rev-vdW-DF2 predicts that the Si/Ti-terminated (131) surface of C54-structured TiSi₂ containing one Nb-on-Si point defect at a depth of 2.8 Å (lattice constants ordered a < b < c) has a height h of Nb above the top atoms of the bare surface of -2.97 Å, an off-site relaxation distance of niobium of 0.24 Å, a minimum Nb–Si interatomic distance of 2.63 Å, a minimum Nb–Ti interatomic distance of 2.64 Å, a partial charge on Nb from Bader analysis of 0.35 e and a largest atomic displacement in the host lattice of 0.23 Å.

rev-vdW-DF2 gives Ru/Si-terminated RuSi(110) (CsCl structure) with one Si atom at a depth of 2.1 Å replaced by Nb a height h of Nb above the top atoms of the bare surface of -2.04 Å, an off-site relaxation distance of niobium of 0.07 Å, a minimum Nb–Ru interatomic distance of 2.51 Å, a minimum Nb–Si interatomic distance of 2.91 Å, a partial charge on Nb from Bader analysis of 1.32 e and a largest atomic displacement in the host lattice of 0.14 Å.

rev-vdW-DF2 gives a single Nb-for-Si substitution 0.4 Å under the terminating Sc plane of ScSi(010) (axis convention c < a < b) a height h of Nb above the top atoms of the bare surface of 0.10 Å, an off-site relaxation distance of niobium of 0.49 Å, a minimum Nb–Si interatomic distance of 2.66 Å, a minimum Nb–Sc interatomic distance of 2.74 Å, a partial charge on Nb from Bader analysis of -0.69 e and a largest atomic displacement in the host lattice of 0.18 Å.